First-principles data

ωB97M-V//ωB97X-D3(BJ) predicts that the dissociation of an isolated TiF2(OH) molecule into TiF(OH) and F⁻ upon capture of a free electron (remark: not checked against measurements) has a minimum energy thermochemically required for the reaction at 0 K of 2.99 eV.

ωB97M-V//ωB97X-D3(BJ) gives the gas-phase dissociative ionization e⁻ + Si(tBu)Cl2 → SiCl2⁺ + tBu + 2 e⁻ (remark: not checked against measurements) a minimum energy thermochemically required for the reaction at 0 K of 11.17 eV.

B2GP-PLYP-D3(BJ)//ωB97X-D3(BJ) gives the gas-phase ion-pair formation e⁻ + Sr(allyl) → Sr⁺ + allyl⁻ + e⁻ (remark: not checked against measurements) a minimum energy thermochemically required for the reaction at 0 K of 6.74 eV.

ωB97M-V//ωB97X-D3(BJ) gives the reaction ZnBr(g) + e⁻ → Zn⁺(g) + Br⁻(g) + e⁻ (remark: not checked against measurements) a minimum energy thermochemically required for the reaction at 0 K of 7.75 eV.